crystal  space group  case  functional  remark  result
orthorhombic Sb₂Se₃  -  N-for-Se substitution, substitutional on Wyckoff letter c (multiplicity 4), antimony coordination number 3, mean neighbour distance 2.87 Å  DD-RSH-CAM  a charge may not be stable; a further charge may be stable; this method missed its lab check  highest stable charge q 4 e
bare W(110)  -  Si atom (bonded to 2 H, and to 3 W of the surface) of intact adsorbed Si2H6, coverage 0.88 per nm²  RPBE ΔSCF on r²SCAN+rVV10 geometries  its lab check passed, but had no case like this; partly dissociated, with a bond stretched by over 18%; at best metastable, as a reacted form is lower  Si 2p3/2 core-level binding energy relative to E_F (calibrated against one experimental peak) 99.97 eV
3C-SiC  F-43m  Cu on Si's site, net spin 2 μB at charge +1 and 3 μB at charge 0  HISS  the spin is unsure; this method missed its lab check  charge-state transition level (+/0) referenced to the VBM 0.26 eV; donor ionization energy (+/0) 2.49 eV
TaN  P-6m2  Fe migration by the vacancy mechanism, on Ta's site, paired with a vacancy of Ta  PBEsol on r²SCAN geometries  not checked against measurements; activation energies built on it missed their lab check  activation energy for migration within the (001) plane 3.13 eV; upper bound on the 3D migration barrier 4.25 eV; highest saddle-point energy for solute jumps, relative to the most stable solute–vacancy pair 1.90 eV
amorphous Ga-Zn-O with Ga:Zn = 2:1  -  O atom (bonded to 2 Ga and 1 Zn; 3.19 Å from the defect) at an O vacancy holding one H (charge +1; as H on metal; the missing O was bonded to 2 Ga and 1 Zn; nearest metals Ga at 1.9 Å, Zn at 2.0 Å, Ga at 2.5 Å, Ga at 2.5 Å and Zn at 3.5 Å)  r2SCAN meta-GGA  not checked against measurements; a learned potential made the glass; includes a lasting rearrangement of the glass; without the cell's charged background, about 0.2 eV higher per unit of positive charge; with the core hole its sign may differ  initial-state O 1s core-level binding energy shift relative to the O average in the defect-free film 0.12 eV; initial-state oxygen 1s core-electron binding energy minus that of the same atom without the defect 0.36 eV
amorphous In-Ga-Zn oxide (In:Ga:Zn = 1:3:6)  -  In atom (bonded to 5 O; 3.62 Å from the defect) at an O vacancy (charge +2; the missing O was bonded to 1 Ga and 2 Zn; nearest metals Zn at 2.3 Å, Zn at 2.4 Å, Ga at 2.5 Å, Zn at 2.9 Å and Ga at 3.0 Å)  r2SCAN meta-GGA  such values missed their lab check, which had only other elements; a learned potential made the glass  QCC C_Q for In-115 174 MHz; quadrupole asymmetry parameter η 0.84
isolated Al adatom on Pd(100)  -  -  DFT (PBEsol)  the same calculation in r2SCAN+rVV10 missed its lab check on metal adatoms  ΔE_ads from the free atom (negative = exothermic) -5.847 eV
reaction Ru(CH2CHCH2)2(cod)* + O* → Ru(CH2CHCH2)(CH2CHCH)(cod)* + OH* on Ru(0001) precovered with 7.5 O per nm²  -  1.59 nm² cell, cod: 1,5-cyclooctadiene  optB88-vdW//rev-vdW-DF2  the same calculation in rev-vdW-DF2 missed its lab check on clean surfaces' barriers  activation barrier from reactants adsorbed at infinite separation 1.38 eV
Ge dangling-bond defect of the Ge_2O≡Ge type near the interface of GeO₂ on Ge(001)  -  0.9 Å into the Ge from interface 1, total charge 0, reaction: Ge-H + NH3 → Ge-NH2 + H2  HSE06 hybrid DFT  one path at one site in one model; the bonds that change differ from those named; an end point may not be fully relaxed; may include a change elsewhere in the stack; the path dips below its start; not checked against measurements  initial state (IS) energy with the noninteracting neutral passivated defect and NH₃ gas molecule as the reference 0.73 eV
protonolysis reaction SiHCl₂I(g) + HI(g) → SiHClI₂(g) + HCl(g)  -  -  transition-state theory with Eckart tunneling on r²SCAN-D4//ωB97X-D3(BJ)  the same calculation in ωB97M-V missed its lab check on rates  log10 k_HPL at 100 °C (k in cm³/molecule/s) -34.4; log10 k_HPL at 200 °C (k in cm³/molecule/s) -30.0; log10 k_HPL at 300 °C (k in cm³/molecule/s) -27.0; log10 k_HPL at 400 °C (k in cm³/molecule/s) -25.0
layered hexagonal (held flat) Al0.67Sc0.33N with C on 4.17% of the anion sites and O on 4.17% of the anion sites  -  0 GPa, Al₃₂Sc₁₆C₂N₄₄O₂ quasirandom supercell, single configuration  r²SCAN+rVV10  -  mean atomic charge of Al from Bader analysis 2.50 e; mean atomic charge of Sc from Bader analysis 1.88 e; mean atomic charge of N from Bader analysis -2.31 e; mean atomic charge of O from Bader analysis -1.54 e; mean atomic charge of C from Bader analysis -2.86 e
fcc Cu Σ5(210)[001] STGB (Si on a host site at the boundary)  -  1 Si atom per 0.14 nm² of GB, loaded normal to the GB at 0 K, lateral dimensions fixed, 30-site bicrystal, minimum width 3.6 Å, GB spacing 12 Å, strain relative to the clean bicrystal length, tension positive  r2SCAN meta-GGA  not fully relaxed  normal stress σ at a strain of 15% 10.9 GPa; normal stress σ at a strain of 21% 10.2 GPa
m-phase Hf₀.₅Zr₀.₅O₂ (P21/c), uncompensated V_O site fraction 1.56%  -  on a (111) polar-phase template at 0% epitaxial strain, in its own energetically favored orientation, one Hf₁₆Zr₁₆O₆₃ quasirandom configuration  HSE06 on r²SCAN+rVV10 geometries  not checked against measurements; the monoclinic phase is strongly distorted  energy of the highest filled state with respect to the polar Pca2_1 film's, with the anions as the alignment reference 0.06 eV; E_CBM − E_CBM(polar Pca21 film), aligned at the anions 0.07 eV
6-atom Fe nucleus on a Ta(110) substrate  -  lowest-energy 3D or upright configuration  r²SCAN+rVV10  -  shortest intracluster Fe–Fe distance 2.39 Å; shortest distance to a surface Ta atom 2.43 Å; sum of the Bader charges of the cluster atoms -1.37 e; net Hirshfeld spin moment of the cluster 17.4 μ_B; E_adh, frozen free-cluster reference (positive = bound) 15.41 eV
amorphous In2O3  -  O atom (bonded to 4 In at 2.11 to 2.26 Å) (the lower in coupling of 2 such), defect-free, quenched sample 6  r2SCAN meta-GGA  such values missed their lab check; a learned potential made the glass  nuclear quadrupole coupling constant C_Q of ¹⁷O -1.83 MHz; quadrupole asymmetry parameter η 0.57
amorphous In-Ga-O with In:Ga = 1:5  -  H atom (neighbours In at 1.78 Å (which has 4 O), In at 1.96 Å (5 O); nearest O at 2.29 and 2.45 Å) at interstitial H (charge -1; as H on metal; nearest metals In at 1.8 Å, In at 2.0 Å, Ga at 2.8 Å, Ga at 2.8 Å and In at 3.2 Å)  r2SCAN meta-GGA  such values missed their lab check, which had only other elements; a learned potential made the glass; usually not the lowest form at this charge; includes a lasting rearrangement of the glass  electric quadrupole coupling constant C_Q of the ²H nucleus 0.059 MHz; quadrupole asymmetry parameter η 0.27